First-principles data

r2SCAN with spin–orbit coupling gives electrons in CaPb3 in Pm-3m (remark: The undoped crystal's own electrons and holes change the coefficient by 10 μV/K or more up to 10²⁰ per cm³ at 300 K, up to 10²¹ at 600 K and up to 10²¹ at 900 K, and the second set's often at heavier doping and lower temperature too. Those values hang on the overlap, and on giving electrons and holes the same relaxation time. r2SCAN can close a real gap. HSE06 gives these bands no gap) a maximum power factor per unit relaxation time (PF/τ) at 300 K of 39 ×10¹⁰ W/(m K² s), a maximum power factor per unit relaxation time (PF/τ) at 600 K of 73 ×10¹⁰ W/(m K² s) and a maximum power factor per unit relaxation time (PF/τ) at 900 K of 61 ×10¹⁰ W/(m K² s).